{"formula": "SrMgZn", "sg": "P4/nmm", "case": "(0 0 1) surface plane, 8.0-Å-thick slab", "xc": "r2SCAN meta-GGA", "surface formation energy [J m-2]": 0.40}